DFT (PBE) run on Mn₁₁Fe₁₂C₆ [Fm3̄m] finished: ΔHf = 0.01 eV atom⁻¹
DFT-LDA run on PtPdSi₂ [Pmn2₁], under uniaxial strain of -2% in the [100] direction finished: unit cell dimension a = 3.457 Å, cell length b = 5.576 Å, cell length c = 6.007 Å, ρ = 10.26 g/cc, avg. NN distance rNN = 2.419 Å, minimum first-shell coordination distance d_min of Pd = 2.413 Å